Calculated properties

monoclinic Ga4PAs3 (Pm), neutral As self-interstitial, 32-atom host supercell
functional: BLYP
computed gap between filled and empty levels: 0.000 eV

Mg4NbPd5 (P4/mmm)
functional: DFT-HSE06
remark: doubtful: it includes the strain energy of another functional's geometry
formation energy: -0.74 eV/atom

tetragonal Ti3TaRu2 (P4/mmm), Zr incorporated on the Ta sublattice, site fraction 1/4
functional: DFT-r2SCAN
lattice constant a: 3.073 Å
lattice constant c: 9.905 Å
mean distance from the doped site to its 14 nearest neighbours: 3.025 Å
change in volume per atom: 1.196 %

cubic Ti15AgC16 (Im-3m)
functional: revTPSS
density of states within about 0.4 eV of the Fermi level: 0.205 states/eV per atom

orthorhombic V5Sn(100) surface (Cmmm), 4.3 Å thick film
functional: r2SCAN+D3(BJ)
surface energy: 2.58 J/m2

monoclinic HfTeSe4 (P2/m), sheet, 1 monolayer
functional: DFT (LDA)
electron affinity: 4.85 eV

BiGaO3 (Pcca), (001) surface, 19.8 Å film
functional: DFT-HSE06
computed smallest direct gap: 3.048 eV

Ba4Au2AsP (P2/m), neutral As vacancy, 32-atom cell, from the pure elements
functional: SevenNet-l3i5 (machine-learned potential)
formation energy: 1.05 eV